Calculated properties

- L12 Ni3Fe (space group Pm-3m): DFT-LDA lowest Γ-point phonon frequency excluding acoustic modes (imaginary reported as negative) 209.9 cm⁻¹
- MgRuGa (space group Pmmm, No. 47): DFT (r2SCAN) lowest Γ-point phonon frequency excluding acoustic modes (imaginary reported as negative) 147.8 cm⁻¹
- In3As2 (space group P-3m1): DFT (r2SCAN) lowest Γ-point phonon frequency excluding acoustic modes (imaginary reported as negative) 53.58 cm⁻¹
- Mn2Fe (space group C2/c, No. 15): DFT (PBEsol) lowest Γ-point phonon frequency excluding acoustic modes (imaginary reported as negative) 154.9 cm⁻¹